Simulation summary

HSE06 run on α-quartz O2Si, Hf_Si-Vac_O complex, charge +1, spin 1/2, about C1 symmetry, nucleus: O with 2 Si at 1.58 to 1.64 Å, 1.58 Å from the atom with the most spin (remark: this charge is never the stable one) finished: ¹⁷O A-tensor eigenvalue of smallest magnitude = -22.7 MHz, intermediate-magnitude principal value of the ¹⁷O hyperfine tensor = -23.2 MHz, largest-magnitude principal value of the ¹⁷O hyperfine tensor = -58.7 MHz, A_iso^core(¹⁷O) = 9.11 MHz